First-principles data

We ran DD-PBE0 on HSE06 geometries on the Al_{B}-N_{B} complex in hexagonal BN (at the measured lattice, charge +1, spin 1/2, about C1 symmetry, nucleus: B with 3 N at 1.43 to 1.47 Å, 2.48 Å from the atom with the most spin) and found that its isotropic ¹¹B hyperfine coupling constant is -2.80 MHz, its b(¹¹B) (A∥ = a + 2b) is -0.71 MHz, its ¹¹B quadrupolar coupling constant CQ is 3.48 MHz and its net unpaired spin inside the atomic Voronoi polyhedron is 0.011 electrons.